First-principles data

near-interfacial C atom occupying one Si site in a stack of SiO2 on the polar planes of 4H-SiC, depth 1.4 Å in the 4H-SiC, SiO2 on C-face (000-1), interface 2 by HSE06 (remark: one site in one model; one charge is only metastable; this method missed its lab check) => (+1/0) charge transition level above the VBM of 4H-SiC -0.06 eV, (0/-1) charge transition level above the VBM of 4H-SiC 3.63 eV